SbGaCl6 (C2); DFT (PBEsol); CBM effective mass: 1.56 m_0
Lu4CGa2 (I4/mmm); HSE06 hybrid DFT; C33: 112.3 GPa; C44: 8.62 GPa; VRH Poisson's ratio: 0.335